First-principles data

orthorhombic Nb₈RuAl₃C₄ (Imm2, orthorhombic), neutral ruthenium interstitial, 32 atoms per supercell, pure elements as reference by rMS-RPBEl (remark: doubtful: it includes the strain energy of another functional's geometry) => formation energy 0.47 eV
tetragonal LiMgBN₂ (I-4m2, tetragonal) by rMS-RPBEl => computed smallest direct gap 4.009 eV
alpha-nickel molybdate (C2/m, monoclinic), tantalum at the nickel position (site 1 of 2), 1 out of 4 by DFT-PBEsol (remark: doubtful: the moment doesn't fit the electron count, so bands are partly filled on this k-mesh) => net spin moment of the cell 3.509 μB, largest spin moment on one atom 1.275 μB
Ti₂InN MAX phase by DFT-r2SCAN => density of states within about 0.4 eV of the Fermi level 0.512 states/eV per atom
Sc3ZnGa2 (P-3m1) by DFT (LDA) => density of states within about 0.4 eV of the Fermi level 0.603 states/eV per atom
orthorhombic Pu₂Pt (Pnma, orthorhombic) by MACE-MPA-0 (machine-learned potential) => lowest optical phonon at the zone centre (negative if imaginary) 30.03 cm⁻¹
monoclinic ordered Mg₀.₂₅Cd₀.₂₅Zn₀.₅O (P2/m, monoclinic), silver at the cadmium position, 1 out of 4 by DFT-PBEsol (remark: doubtful) => net spin moment of the cell 0.314 μB, largest spin moment on one atom 0.093 μB
orthorhombic Pd₄Au₅ (Immm, orthorhombic), (010) surface plane, 8.5 Å thick film by EAM (force field) => surface energy 1.41 J/m2
trigonal Cs₂SrMnBr₆ (P-3m1, trigonal) by MVS => largest spin moment on one atom 4.537 μB
ScAlGe (Cmcm), (100) surface, 5.9 Å film by DFT-r2SCAN => mean distance to the nearest neighbour 2.708 Å, distance between the film's outermost nuclei 4.016 Å, shortest distance between two atoms 2.658 Å
triclinic ordered AlGaSe₂Te₀.₅S₀.₅ (P1, triclinic) by DFT-PBEsol => energy of mixing from Ga4Se4TeS and Al4Se4TeS in the Pmm2 structure 1.700 meV/atom
orthorhombic Sr₂MnCu₃Ge₄ (C222, orthorhombic), barium at the strontium position, 1 out of 6 by DFT-r2SCAN => lattice constant a 6.034 Å, lattice constant b 6.048 Å, lattice constant c 10.47 Å, mean distance from the doped site to its 16 nearest neighbours 3.358 Å, change in volume per atom 1.433 %